{"compound": "adsorbate-free Cu (111) facet", "system": "surface Cu atom (bonded to 9 Cu, and to N of the adsorbate; 0.3 Å above the adsorbate-free surface's top heavy atom; one of 3 alike) beside intact adsorbed HfCp(NMe2)3, adsorbed at an areal density of 0.67/nm²", "method": "r²SCAN+rVV10", "shortest bond length Cu-Cu [Å]": 2.55, "longest bond length Cu-Cu [Å]": 2.74, "bond length Cu-N (to the adsorbate) [Å]": 2.22}